At the r²SCAN+rVV10 level, lead(II) oxide (PbO) in Pmn21, #31 shows an E_form of -1.24 eV/atom. Experimentally, PbO (litharge, P4/nmm) has a formation enthalpy of -219.4 kJ/mol, or -1.137 eV/atom (298.15 K).
According to r²SCAN+rVV10, Ir3Pt4Cu2 in P-3m1, #164 has a volume-normalized absorption cross-section of a small spherical particle in water, averaged over λ = 700–1350 nm of 1.8 μm² per μm³ and a volume-normalized absorption cross-section of a small spherical particle in water, averaged over λ = 400–700 nm of 10.6 μm² per μm³.
According to r²SCAN+rVV10, Li2GeTe2 in Cm, #8 (spin-paired calculation) has a calculated direct gap Eg^dir of 1.36 eV.
According to r2SCAN, ZnScAlO4 in R3m, #160 has an E_form of -2.99 eV/atom.